DFT results

Within rev-vdW-DF2//r²SCAN+rVV10, the etch step (*O)2ZrF2 + HF(g) + H2O(g) → (*O)ZrF3···*OH + H2O(g) (HF adding across the Zr-O back bond, with H2O as the proton's relay; once the site has reacted with 1 HF; Zr in place of the reacting Si atom; the site also has a dative bond to *OH) on α-cristobalite SiO2(101) with 4.9 single silanols per nm² (1.63 nm² cell) (remark: r2SCAN+rVV10 missed its lab check on barriers; a lower adsorbed state, with the proton already passed, may exist) is found to have an intrinsic activation barrier (referenced to the adsorbed reactants) of 0.16 eV and an overall barrier height (greatest energy of any state above any preceding one, desorption steps included) of 0.97 eV.